crystal  space group  system  functional  remark  result
Pt3Pd7  C2/m  (100) surface, 6.9 Å film  r2SCAN  -  calculated bandgap 0.00 eV
Mg2 Pd4 Sn3  C2/m, monoclinic  -  SevenNet-l3i5 (machine-learned potential)  -  G_H 17.42 GPa; Young's modulus E in the Hill approximation 49.40 GPa; Poisson's ratio (Hill) 0.418; polycrystalline longitudinal sound velocity 3.898 km s⁻¹; speed of sound (shear waves, polycrystal) 1.466 km s⁻¹; Debye temperature derived from elastic moduli 185.9 K
MnNiV2O7  C2  -  HSE06  not the ground state; doubtful: it relaxed to a cell whose proportions differ from the given one's by over 8%  heat of formation -2.21 eV per atom
Al5 Ti2  C2/m, monoclinic  (100) face, 17.0 Å thick film  r2SCAN  -  mean nearest-neighbour distance 2.713 Å; geometric slab thickness excluding atomic radii 14.96 Å; closest atom–atom distance 2.629 Å
Cu5 Mg1  -  (110)-oriented film, approximately 10 Å thick, {311} in cubic notation  HSE06  -  calculated bandgap 0.00 eV
O7 Se1 Te2  -  substitutional bismuth on the tellurium site in a sheet, site fraction 1/8  PBEsol  -  energy of substitution 0.67 eV
C2 Cs1 N5  C2/c, monoclinic  substitutional germanium on the carbon site (2-fold site), site fraction 1/8  r2SCAN  -  unit cell dimension a 8.463 Å; b-axis lattice constant 11.49 Å; length of lattice vector c 6.799 Å; average distance from the dopant atom to the nearest neighboring atom 1.626 Å; volumetric strain based on volume per atom 3.013 %
LaCu10In  Pmmm  Pt substituting for Cu (site 3 of 5), 1 in 20  r²SCAN+rVV10  -  N(E) within ~0.4 eV of E_F 0.393 states/eV per atom
Co1 Ge1 Zr2  P2_1/m, monoclinic  -  MACE-MPA-0 (machine-learned potential)  without LO-TO splitting  top zone-centre optical mode 216 1/cm
Pb2SeTe  Pmmn  (100) surface, 17.7 Å film  r²SCAN+rVV10+SOC  doubtful: it includes the strain energy of another functional's geometry  surface energy 0.37 J/m^2
Au4 In1 Sb3  Cm, monoclinic  -  PET-OMat-S (machine-learned potential)  -  incompressibility 74 GPa
Au1 Cu4  C2/m, monoclinic  neutral gold-on-copper antisite defect, in the gold-rich limit, using a cell of 30 atoms  r²SCAN+D3(BJ)  -  E_form 0.14 eV
C1 Ge7  Pmm2, orthorhombic  substitutional phosphorus on the germanium site (site 2 of 5), with 7.14% phosphorus  r2SCAN  -  unit cell dimension a 3.851 Å; b-axis lattice constant 7.688 Å; length of lattice vector c 5.290 Å; average distance from the dopant atom to the nearest neighboring atom 1.850 Å; volumetric strain based on volume per atom -0.842 %
Sc4AgZn5  P4/mmm  (110) surface, 6.9 Å film  r2SCAN  -  surface energy 1.31 J/m^2
Ag2 Ca3 Zn1  P4/mmm, tetragonal  -  TASK  -  N(E) within ~0.2 eV of E_F 0.671 states/eV per atom
C4 Mo1 Si1 W2  P3m1, trigonal  neutral silicon-on-molybdenum antisite defect, 32-atom supercell  HISS+SOC  -  N(E) within ~0.4 eV of E_F 0.346 states/eV per atom
Cr1 Fe1 Pd5 Pt1  Amm2, orthorhombic  -  r2SCAN  -  N(E) within ~0.4 eV of E_F 0.967 states/eV per atom; spin polarization ratio near the Fermi energy 16.89 %; maximum spin magnetic moment on a single atom 3.530 μ_B; enthalpy of mixing ΔH_mix from the P4/mmm end members CrFePt6 and CrFePd6 -9.158 meV per atom
Pd3 Se4  C2/m, monoclinic  -  PBEsol  -  incompressibility 94 GPa
O6 Pd1 Pt1 Sr1  P312, trigonal  (11-20) face, 7.8 Å thick film  SevenNet-0 (machine-learned potential)  -  surface energy 0.96 J/m^2
Ba3 La1 O9 Y3  R3, rhombohedral  -  SevenNet-l3i5 (machine-learned potential)  doubtful: the cell and its end members may not have kept one structure  enthalpy of mixing ΔH_mix from the R3 end members Ba3Y4O9 and Ba3La4O9 6.305 meV per atom
Ni1 Pd1 Sn4  P2_1/c, monoclinic  (010) face, 10.4 Å thick film  PBEsol  doubtful: this method may have relaxed the cell to another structure than the given one  workfunction 4.27 eV
NbCoP  Pnma  -  r²SCAN+rVV10  -  average volume per atom 12.5 A^3/atom
Cs2 Si1 Zn1  Cmcm, orthorhombic  neutral vacant silicon site, 32-atom supercell  r2SCAN  -  net spin magnetisation per cell 2 μ_B; maximum spin magnetic moment on a single atom 0.066 μ_B
Al1 Ba1 Sn1 Zn2  I4mm, tetragonal  -  PET-MAD-S 1.6 (machine-learned potential)  -  heat of formation -0.36 eV per atom